First-principles data

Pb2HgSnTe4 in P4mm
functional: LDA
remark: without LO-TO splitting
highest-frequency Γ mode without LO–TO splitting: 112 1/cm

rhombohedral ordered PbMgS1.5Se0.5 in R-3m, rhombohedral
functional: PBEsol
remark: without LO-TO splitting
highest-frequency Γ mode without LO–TO splitting: 320 1/cm

trigonal ordered InP0.25Sb0.75 in P3m1, trigonal, on the lattice of In4AsSb3
functional: PBEsol
remark: without LO-TO splitting
highest-frequency Γ mode without LO–TO splitting: 284 1/cm

Ag3VSe4 in P-43m
functional: r2SCAN
remark: without LO-TO splitting
highest-frequency Γ mode without LO–TO splitting: 307 1/cm